crystal; case; method; remark; desorption energy of the gaseous product [eV]
amorphous SiO2 with 4.1 OH per nm²; etch step (*O)3SiF + HF(g) + H2O(g) → (*O)2SiF2 + *OH + H2O(g) (HF breaking the Si-O back bond, with H2O as the proton's relay), at a site where one Si atom starts bonded to F at 1.59, O at 1.60, O at 1.62, O at 1.63 Å, 1.45 nm² cell; r2SCAN+rVV10; "not checked against measurements; a better way to the gas may need less; one patch of a glass that a learned potential made; one site of one small amorphous model; the reference surface relaxed to a lower form; the surface is metastable, as it has a lower form"; 0.63